Crystal; Space group; System; Functional; Remark; Result
zinc-blende GaN; F-43m; +2% biaxial strain in the (110) plane; LAK; -; "strain energy 10.86 meV atom⁻¹; mean in-plane stress σ_∥ (positive = tensile) 7.931 GPa"
Au3Cu; Pm-3m; uniaxial strain ε = -1.5% along [111]; PET-OMAD-S (machine-learned potential); -; "strain energy 1.266 meV atom⁻¹; uniaxial stress (+ tensile, − compressive) -1.756 GPa"
TiGeO4; I-4m2; (001) plane strained biaxially by +2.4%, remaining dimensions unchanged; rigid-ion Morse (force field); -; "strain energy 19.39 meV atom⁻¹; mean in-plane stress σ_∥ (positive = tensile) 11.13 GPa"
RbCdClBr2; P21/m; -1.5% biaxial strain parallel to (001); r2SCAN; -; "strain energy 1.044 meV atom⁻¹; mean in-plane stress σ_∥ (positive = tensile) -0.340 GPa"
hexagonal perovskite barium nickelate; -; uniaxial strain ε = -2% along [0001]; r2SCAN; -; "strain energy 4.496 meV atom⁻¹; uniaxial stress (+ tensile, − compressive) -5.496 GPa"
ordered CuS0.5Te0.5; P-4m2; (100) plane strained biaxially by +2.4%, remaining dimensions unchanged; MACE-MPA-0 (machine-learned potential); -; "strain energy 9.800 meV atom⁻¹; mean in-plane stress σ_∥ (positive = tensile) 2.875 GPa"
MgNiO2; I41/amd; +1% biaxial strain parallel to (001); rigid-ion Morse (force field); not the ground state; "strain energy 1.961 meV atom⁻¹; mean in-plane stress σ_∥ (positive = tensile) 3.269 GPa"
CaZn7O8; P3m1; (10-10) plane strained biaxially by +2.25%, remaining dimensions unchanged; PBEsol; -; "strain energy 10.70 meV atom⁻¹; mean in-plane stress σ_∥ (positive = tensile) 5.922 GPa"
inverse perovskite Sr3SnO; -; uniaxial strain ε = +1.6% along [001]; MACE-MPA-0+D3(BJ) (machine-learned potential); -; "strain energy 1.738 meV atom⁻¹; uniaxial stress (+ tensile, − compressive) 1.292 GPa"
WZ indium phosphide; -; -1.5% biaxial strain parallel to (10-10); optB88-vdW; -; "strain energy 4.343 meV atom⁻¹; mean in-plane stress σ_∥ (positive = tensile) -1.748 GPa"
HgPtCl6; C2/m; uniaxial strain ε = +3% along [001]; rVV10; -; "strain energy 1.673 meV atom⁻¹; uniaxial stress (+ tensile, − compressive) 0.701 GPa"
Rb2HfCl2I4; C2/m; uniaxial strain ε = +0.5% along [100]; PBEsol; -; "strain energy 0.056 meV atom⁻¹; uniaxial stress (+ tensile, − compressive) 0.099 GPa"
CsBrF2; R-3m; -0.75% biaxial strain in the (0001) plane; AM05; -; "strain energy 0.416 meV atom⁻¹; mean in-plane stress σ_∥ (positive = tensile) -0.124 GPa"
Co2FeSi; Fm-3m; +1.5% biaxial strain parallel to (001); PET-OMat-S (machine-learned potential); -; "strain energy 2.289 meV atom⁻¹; mean in-plane stress σ_∥ (positive = tensile) 2.358 GPa"
MgSiO3 post-perovskite; Cmcm; +3.38% shear strain between [010] and [100]; rigid-ion Morse (force field); -; "strain energy 1.104 meV atom⁻¹; σ_shear 1.208 GPa"
KLuSe2; P-3m1; -2% biaxial strain parallel to (10-10); PET-MAD-S 1.6 (machine-learned potential); -; "strain energy 6.053 meV atom⁻¹; mean in-plane stress σ_∥ (positive = tensile) -1.807 GPa"
Pb2Sn2SSe3; Pmm2; -0.75% uniaxial strain along [010]; PBEsol; -; "strain energy 0.685 meV atom⁻¹; uniaxial stress (+ tensile, − compressive) -1.115 GPa"
Ba3Au2Zn2As4; P-3m1; uniaxial strain ε = +3% along [1-100]; HSE06; -; "strain energy 6.914 meV atom⁻¹; uniaxial stress (+ tensile, − compressive) 2.631 GPa"
hcp ruthenium; -; +3% strain along the [0001] axis, no transverse cell relaxation; N12; doubtful; strain energy 22.24 meV atom⁻¹
ZrTeS4; P2/m; sheared by +5.4% between the [100] and [010] axes; LDA; -; "strain energy 2.863 meV atom⁻¹; σ_shear 0.757 GPa"
BC8 silicon; -; +0.5% biaxial strain parallel to (111); LDA; -; "strain energy 0.496 meV atom⁻¹; mean in-plane stress σ_∥ (positive = tensile) 0.943 GPa"
ordered Mg0.5Zn0.5S; I-42d; uniaxial strain ε = +1% along [110]; MS1; -; "strain energy 0.373 meV atom⁻¹; uniaxial stress (+ tensile, − compressive) 0.676 GPa"
ordered Hf0.2Ti0.8S2; C2/m; +1.6% biaxial strain parallel to (001); rVV10; -; "strain energy 3.190 meV atom⁻¹; mean in-plane stress σ_∥ (positive = tensile) 1.562 GPa"
zinc-blende aluminum arsenide; F-43m; (110) plane strained biaxially by +1.5%, remaining dimensions unchanged; GFN1-xTB (tight binding); -; "strain energy 4.542 meV atom⁻¹; mean in-plane stress σ_∥ (positive = tensile) 2.155 GPa"